DFT results

We ran DFT (r2SCAN) on Hf2NbTiN4 (space group Pmm2) and found that its ΔHf is -1.71 eV per atom. We ran hybrid DFT (HSE06) on La2AgCuSi2 (space group P-6m2, hexagonal) and found that its ΔHf is -0.65 eV per atom. We ran DFT (PBEsol) on TaV2Si6 (space group C222) and found that its ΔHf is -0.57 eV per atom. We ran DFT-LDA on Ag2ZnPbS4 (space group I-4) (remark: doubtful: it includes the strain energy of another functional's geometry) and found that its ΔHf is -0.31 eV per atom. We ran PET-OMAD-S (machine-learned potential) on Ti6Nb2Pd3Pt (space group I4mm, tetragonal) and found that its ΔHf is -0.47 eV per atom. When SiSn (space group I212121, orthorhombic) is calculated with DFT-LDA, the ΔHf is 0.12 eV per atom. We ran hybrid DFT (HSE06) on CaCdCu (space group P4/nmm) (remark: doubtful: it includes the strain energy of another functional's geometry) and found that its ΔHf is -0.13 eV per atom. When MoWAu8 (space group Cmmm, orthorhombic) is calculated with PET-MAD-S 1.6 (machine-learned potential), the ΔHf is 0.16 eV per atom. When Pb2Ge2SeSTe2 (space group Pm, monoclinic) is calculated with hybrid DFT (HSE06), the ΔHf is -0.29 eV per atom. When ZrTaNb (space group I4mm, tetragonal) is calculated with DFT (r2SCAN), the ΔHf is 0.08 eV per atom. We ran DFT (PBEsol) on Ba2Ca2Ag4As3P (space group Cm) and found that its ΔHf is -0.79 eV per atom. We ran DFT (PBEsol) on CuAl2-type AgIn2 and found that its ΔHf is -0.05 eV per atom. When MgTaPt2 (space group P4/mmm) is calculated with PET-MAD-S 1.6 (machine-learned potential), the ΔHf is -0.79 eV per atom. We ran r²SCAN+SOC on TiSiC2 (space group Pmn21, orthorhombic) (remark: doubtful: it includes the strain energy of another functional's geometry) and found that its ΔHf is -0.25 eV per atom. When SnCo3Ge2 (space group P6/mmm, hexagonal) is calculated with PET-OMat-S (machine-learned potential), the ΔHf is -0.22 eV per atom. When IrPt2Zn (space group P4/mmm, tetragonal) is calculated with DFT (PBEsol), the ΔHf is -0.15 eV per atom. We ran r²SCAN+D4 on RbLi2BiCl6 (space group R-3, rhombohedral) (remark: doubtful: it includes the strain energy of another functional's geometry) and found that its ΔHf is -1.80 eV per atom. We ran DFT-LDA on CdSn3TeSSe2 (space group Amm2, orthorhombic) (remark: doubtful: it includes the strain energy of another functional's geometry) and found that its ΔHf is -0.37 eV per atom. We ran DFT (r2SCAN) on AgAlSiS4 (space group I-4, tetragonal) and found that its ΔHf is -0.86 eV per atom. We ran DFT (r2SCAN) on Sr2SnS3Se (space group Ama2, orthorhombic) and found that its ΔHf is -1.60 eV per atom. We ran SG4 on Mg3Au2In (space group P4/mmm, tetragonal) and found that its ΔHf is -0.42 eV per atom. We ran SevenNet-l3i5 (machine-learned potential) on SrRuFeB2 (space group I-4m2, tetragonal) and found that its ΔHf is -0.22 eV per atom. We ran DFT (r2SCAN) on W2Mo3C5 (space group P-6m2, hexagonal) and found that its ΔHf is -0.22 eV per atom. When Sn4As7N (space group R3) is calculated with vdW-DF2, the ΔHf is 0.18 eV per atom. When BaSrSTe (space group R3m, rhombohedral) is calculated with optB88-vdW, the ΔHf is -2.22 eV per atom. When BaRuAs (space group P4/nmm) is calculated with DFT (PBEsol), the ΔHf is -0.68 eV per atom. When Zr2In (space group P63/mmc, hexagonal) is calculated with hybrid DFT (HSE06), the ΔHf is -0.32 eV per atom. We ran hybrid DFT (HSE06) on Pb3MgZnTe5 (space group R3m, rhombohedral) and found that its ΔHf is -0.50 eV per atom. When Pb2CoZnO2Se2 (space group P3m1, trigonal) is calculated with DFT (PBEsol) (remark: not the ground state), the ΔHf is -0.70 eV per atom. When HfBr4 (space group P2/c, monoclinic) is calculated with DFT-LDA (remark: doubtful: it includes the strain energy of another functional's geometry), the ΔHf is -1.72 eV per atom. Experiment gives HfBr4 (cubic, Pa-3) a formation enthalpy of -766.1 kJ/mol (298 K). We ran optB86b-vdW on GeSn2Se2Te (space group P3m1, trigonal) (remark: doubtful: it includes the strain energy of another functional's geometry) and found that its ΔHf is -0.35 eV per atom. When Zr2ZnIn (space group Pmmm) is calculated with DFT-LDA, the ΔHf is -0.35 eV per atom.